TiZrTe<sub>4</sub> (P2/m), substitutional Sn on the Te site (next to 1 Ti and 2 Zr), site fraction 1/16 by LDA (remark: doubtful: it includes the strain energy of another functional's geometry) → substitution energy 1.6 eV
bcc tantalum, substitutional Cr, site fraction 1/32 by HSE06 → substitution energy 1.2 eV
Zn<sub>3</sub>Hg<sub>2</sub>S<sub>3</sub>Se<sub>2</sub> (R3m), substitutional Br on the Se site (site 1 of 2), site fraction 1/8 by HSE06 (remark: doubtful: it includes the strain energy of another functional's geometry) → substitution energy 0.7 eV
WGe<sub>2</sub> (tungsten digermanide) (I4/mmm), substitutional Zr on the W site, site fraction 1/9 by PBEsol → substitution energy -1.4 eV
Ni3Sb (Pm-3n), Bi substituting for Sb, 1 in 8 by r2SCAN+SOC (remark: doubtful: it includes the strain energy of another functional's geometry) → substitution energy 1.4 eV
In<sub>3</sub>ScS<sub>6</sub> (R3), substitutional Se on the S site (site 2 of 2), site fraction 1/18 by r2SCAN → substitution energy 0.3 eV
V<sub>4</sub>N<sub>3</sub> (I4/mmm), substitutional Fe on the vanadium site (5-fold site), site fraction 1/20 by LDA (remark: doubtful: it includes the strain energy of another functional's geometry) → substitution energy 2.8 eV
TiSi<sub>4</sub>TaC<sub>6</sub> (P3m1), substitutional P on the Si site (site 1 of 4), site fraction 1/16 by MACE-MPA-0 (machine-learned potential) → substitution energy 0.7 eV
ZnCu<sub>2</sub>GeTe<sub>4</sub> (I-42m), substitutional Co on the Zn site, site fraction 1/4 by r2SCAN (remark: doubtful: two programs disagree under PBEsol) → substitution energy 0.9 eV
Al<sub>16</sub>Ir<sub>7</sub>Ti<sub>6</sub> (Fm-3m), substitutional Au on the Ti site, site fraction 1/6 by MACE-MPA-0 (machine-learned potential) → substitution energy -0.2 eV
hexagonal magnesium diboride, substitutional S on the B site, site fraction 1/48 by r2SCAN+SOC → substitution energy -0.2 eV
PtCoO2 (R-3m), F substituting for O, 1 in 14 by r2SCAN → substitution energy 1.1 eV
SnHgAg<sub>2</sub>SSe<sub>3</sub> (Cm), substitutional Cd on the Hg site, site fraction 1/4 by HSE06 (remark: doubtful: it includes the strain energy of another functional's geometry) → substitution energy -0.9 eV
Al<sub>2</sub>In<sub>2</sub>N<sub>3</sub>P (Pm), substitutional C on the N site (site 1 of 3), site fraction 1/12 by r2SCAN+SOC (remark: doubtful: it includes the strain energy of another functional's geometry) → substitution energy 2.2 eV
Ga3Al4P2As5 (I-4m2), Si substituting for Al (next to 2 As and 2 P), 1 in 8 by r2SCAN+D3(BJ)-ATM → substitution energy 2.1 eV
Bi<sub>4</sub>MgO<sub>8</sub> (P1), substitutional As on the Bi site (site 3 of 4), site fraction 1/8 by PBEsol → substitution energy -1.9 eV
Si<sub>2</sub>CN<sub>4</sub> (Pc), substitutional Mg on the Si site, site fraction 1/8 by SCAN (remark: doubtful: it includes the strain energy of another functional's geometry) → substitution energy 4.4 eV
Ga<sub>4</sub>NP<sub>3</sub> (R3m), substitutional Si on the P site (site 2 of 3), site fraction 1/12 by r2SCAN → substitution energy 2.0 eV
α-lead dioxide (Pbcn), substitutional Sb on the Pb site, site fraction 1/8 by r2SCAN (remark: doubtful) → substitution energy -2.6 eV
AuPdSc<sub>2</sub> (P4/mmm), substitutional Lu on the Sc site, site fraction 1/16 by PBEsol → substitution energy 0.0 eV
Nb2Mo2CN3 (P2/m), P substituting for N (site 2 of 3), 1 in 12 by LDA (remark: doubtful: it includes the strain energy of another functional's geometry) → substitution energy 4.4 eV
Ga4P3As (Cmc21), Ge substituting for As, 1 in 4 by HSE06 (remark: doubtful: it includes the strain energy of another functional's geometry) → substitution energy 1.9 eV
β-lead(II) oxide (Pbcm), substitutional Ir on the Pb site, site fraction 1/16 by r2SCAN+rVV10 → substitution energy 3.7 eV
Au<sub>2</sub>RhSc (I-4m2), substitutional Cu on the Au site (site 2 of 2), site fraction 1/16 by r2SCAN → substitution energy 0.6 eV